Computed values

Within r²SCAN on HSE06 geometries, Ru on Al's site in α-Al2O3 [R-3c] (charge -2, spin 1/2, about C1 symmetry, nucleus: Al with 6 O at 1.75 to 2.02 Å, 3.53 Å from the atom with the most spin) (remark: this charge is never the stable one) is found to have a quadrupole coupling eQVzz/h of ²⁷Al of -8.55 MHz and a net spin on the atom (in its Voronoi cell) of 0.002 electrons. A zirconium–silicon defect pair (Zr_Al–Si_Al) in wurtzite AlN [No. 186] (charge 0, spin 1, about C1 symmetry, nucleus: Al with 4 N at 1.84 to 1.91 Å, 3.19 Å from the atom with the most spin) was studied in DD-PBE0 on HSE06 geometries (remark: the sign means little, as η is near 1), where its quadrupole coupling eQVzz/h of ²⁷Al equals 3.31 MHz.